DFT results

At the B3LYP-D4/C-PCM level, TS2 for Ga–Sb bond cleavage in GaCl$_{2}$(H$_{2}$O)-SbH$_{2}$ (GaSb cluster model) by aqueous OH⁻ (3 further explicit waters, etchant at 1 mol/L, hydrolysis; at this point: H transfer) shows a d(Ga–Sb) for the bond to the leaving group of 4.402 angstrom and an imaginary frequency (absolute value) of 1271 cm-1.